First-principles data

[r2SCAN with HSE06 band edges] AgCuIn2S4 (No. 121), Sn_In, in the growth limit that most favours this defect (remark: further charges may be stable): E_form (EF at midgap) = 0.24 eV
[r2SCAN with HSE06 band edges] KBOF2 (P21/c), O on F's site, site 4e at 0.42 0.17 0.68, in the growth that favours it most (remark: further charges may be stable): E_form (EF at midgap) = 0.74 eV
[r2SCAN with HSE06 band edges] MgHgS2 (No. 156), Li_Hg, in the growth limit that most favours this defect: E_form (EF at midgap) = 0.24 eV
[r2SCAN with HSE06 band edges] Ag2PSe3 (No. 19), V_Ag, 4a position (0.23, 0.29, 0.37), optimal growth conditions for forming this defect (remark: From another starting structure this defect rearranged the whole cell, so a lower form exists, its energies are upper limits, and its levels may be wrong): E_form (EF at midgap) = -0.37 eV
[r2SCAN with HSE06 band edges] ZnGaAsS (No. 160), Co_Zn, in the growth limit that most favours this defect (remark: further charges may be stable): E_form (EF at midgap) = 0.19 eV
[r2SCAN with HSE06 band edges] VRuAs (No. 216), Vac_V, in the growth limit that most favours this defect: E_form (EF at midgap) = 1.19 eV
[r2SCAN+rVV10 with HSE06 band edges] Ga7Se10 (R32), Br on Se's site, site 9d at 0.59 0 0, in the growth that favours it most (remark: further charges may be stable): E_form (EF at midgap) = 0.72 eV
[r2SCAN with HSE06 band edges] Bi2In4S9 (P-3c1), Cr on In's site, site 4d at 1/3 2/3 0.02, in the growth that favours it most (remark: further charges may be stable): E_form (EF at midgap) = 0.27 eV
[r2SCAN with HSE06 band edges] Sr2ScGaS5 (No. 36), Ga_Sc, in the growth limit that most favours this defect: E_form (EF at midgap) = 0.86 eV
[r2SCAN with HSE06 band edges] NASICON-type NaHf2(AsO4)3, Pr_Na, in the growth limit that most favours this defect: E_form (EF at midgap) = 1.97 eV
[r2SCAN+rVV10 with HSE06 band edges] vacancy-ordered layered perovskite Cs3Bi2Br9, V_Cs, 1a position (0, 0, 0), optimal growth conditions for forming this defect (remark: further charges may be stable): E_form (EF at midgap) = 0.66 eV
[r2SCAN+rVV10 with HSE06 band edges] 3R-WS2 (No. 160), N_S, 3a position (0, 0, 0.25), optimal growth conditions for forming this defect: E_form (EF at midgap) = 0.77 eV